Computed values

* Pna2_1 CdP2(100)/F-43m InP(100) heterointerface: r2SCAN+rVV10 with HSE06 band edges valence offset (film less substrate) -0.152 eV, conduction offset (film less substrate) 0.583 eV
* F-43m GaSb(100) deposited on I-42m Cu2CdSnTe4(001): r2SCAN+rVV10 work of separation 1.04 J/m², shortest distance across 2.52 Å, interface dipole 0.322 eV
* RhGe on InAlP2(001): DFT-r2SCAN interface energy 0.797 J/m²
* Fm-3m GeTe(111)/P6_3mc ZnS(10-10) [4H polytype] heterointerface: r2SCAN+rVV10 with HSE06 band edges valence offset (film less substrate) 1.70 eV, conduction offset (film less substrate) -1.46 eV
* P4_2/mnm MnF2(100) deposited on P2_1/c Pb2O3(10-1): r2SCAN+rVV10 work of separation 1.06 J/m², shortest distance across 1.98 Å, interface dipole 0.732 eV
* P2_1/m MoTe2(001) deposited on P6_3/mmc YSF(0001): r2SCAN+rVV10 (remark: this method failed a lab check: work of separation) work of separation 0.251 J/m²
* CoTa/a-ZrO2: DFT-r2SCAN (remark: a learned potential made the glass; this method failed a lab check: effective work function on HfO₂) effective work function 4.01 eV
* Fm-3m TiN(100) deposited on I4/mmm Tb2O2Te(101), lattice match 2: r2SCAN+rVV10 shortest distance across 2.14 Å, interface dipole 0.800 eV
* Zn2SnS4 (No. 121): DFT-r2SCAN shear modulus 25 GPa, Young's modulus 62 GPa
* Pm-3m MgAg(100) on Pca21 ZrO2(100): r2SCAN+rVV10 with HSE06 band edges (remark: this method failed a lab check: a barrier's change between two metals on one substrate) electron barrier 0.770 eV, hole barrier 4.73 eV
* W(110) on Al2O3(11−20) (corundum structure): r2SCAN+rVV10 with HSE06 band edges electron barrier 2.99 eV; vs experiment: W on Al2O3: Schottky barrier for electrons = 3.9 eV (film, STM hot-electron injection)
* R-3 CrI3(0001) on Fd-3m Ge(111): r2SCAN+rVV10 work of separation 0.470 J/m², shortest distance across 3.45 Å, interface dipole -0.172 eV
* P4/nmm Bi2OS2(001) deposited on F-43m GaAs(110), lattice match 2: r2SCAN+rVV10 work of separation 0.467 J/m², shortest distance across 2.47 Å, interface dipole -0.119 eV
* ZrNi2Al5(114) surface (No. 139), without spin polarization: DFT-r2SCAN work function 4.5 eV
* Fm-3m Pt(111)/P6_3/m Sr3GaN3(0001) interface: r2SCAN+rVV10 with HSE06 band edges (remark: this method failed a lab check: a barrier's change between two metals on one substrate) electron barrier -0.0323 eV, hole barrier 1.45 eV
* Fddd Ag2SO4(011)/F-43m SiGe(110) heterointerface: r2SCAN+rVV10 with HSE06 band edges valence offset (film less substrate) -2.99 eV, conduction offset (film less substrate) -0.836 eV